DFT-PBEsol predicts that Ra2ZrSnO6 [Fm-3m] (remark: doubtful) has a directionally averaged hole effective mass (harmonic mean) of 1.268 mₑ.

PET-OMAD-S (machine-learned potential) gives GaAl2B2N5 [Imm2] a shear modulus (VRH average) of 153.6 GPa, a VRH Young's modulus of 381.3 GPa, a Voigt-Reuss-Hill Poisson ratio ν_VRH of 0.242, a Vickers hardness (empirical model) of 23.19 GPa, a v_L (polycrystal) of 10.43 km s⁻¹ and a polycrystalline shear wave velocity of 6.087 km s⁻¹.

HSE12s predicts that Ag1 Pd7 [Fm-3m] has a V/N of 15.2 Å^3/atom.

SOGGA predicts that HfNi3 [Pm-3m] has a V/N of 12.3 Å^3/atom.

optB88-vdW gives rock-salt GaTe [Fm-3m] (+2.25% biaxial strain in the (001) plane, other dimensions held) a lowest q = 0 optical phonon frequency ν_opt (minus sign if imaginary) of 35.10 cm⁻¹.

DFT-PBEsol predicts that Rb4LiI5 [R-3m] has a B_0 of 13 GPa.

DFT-HSE06 gives Cu2SiS3 [Imm2] (-0.75% biaxial strain in the (010) plane) a longest center-to-vertex distance in the Si coordination polyhedron of 2.250 Å and a (010) out-of-plane strain of 0.532 %.

r2SCAN+SOC gives Cd5 Se4 Te1 [R3m] a formation energy per atom of -0.71 eV per atom.

DFT-r2SCAN predicts that Ca3 N6 W2 [I4/mmm] has an a-axis lattice constant of 3.885 Å, a lattice parameter c of 19.68 Å, a theoretical density of 6.397 g/cm^3 and an average nearest-neighbor distance of 2.045 Å.

DFT-r2SCAN predicts that Al1 Ga3 N4 [I-42m] (uniaxially strained by -4.5% along [001], zero transverse strain) has an average nearest-neighbor distance of 1.883 Å, a d_min(Al–first shell) of 1.859 Å and a longest center-to-vertex distance in the Al coordination polyhedron of 1.859 Å.

r2SCAN+SOC gives La2Si [Cmcm] a V/N of 31.0 Å^3/atom.

PET-MAD-S 1.6 (machine-learned potential) gives Pb4 S5 Sn1 [C2/m] a formation energy per atom of -0.65 eV per atom.

MS-PBEl gives Mg3PtPd2 [P4/mmm] a V/N of 15.7 Å^3/atom.

DFT-r2SCAN predicts that Ta3Rh5 [Amm2] has a formation energy per atom of -0.52 eV per atom.

DFT (LDA) gives B11 TiAu [P4/nmm] a DOS within ~0.2 eV of E_F of 0.511 states/eV per atom and an average electron speed at the Fermi level of 4.322 10⁵ m/s.

DFT-PBEsol gives Cu1 Ga2 Li1 S3 Se1 [Cm] a shear modulus (VRH average) of 28.43 GPa, a VRH Young's modulus of 74.22 GPa, a frequency of the highest optical mode at Γ in the computed cell of 426.8 cm⁻¹, an excess enthalpy over a mechanical mixture of I-42m LiCuGa2Se4 and I-42m LiCuGa2S4 of 2.877 meV/atom, a Voigt-Reuss-Hill Poisson ratio ν_VRH of 0.305 and a v_L (polycrystal) of 4.974 km s⁻¹.